Computed values

With rev-vdW-DF2, we obtain for ZrCl4 on clean Ni(111) (coverage 1.20 per nm², intact) a d_min(Zr_ads-Ni_surf) of 2.27 Å.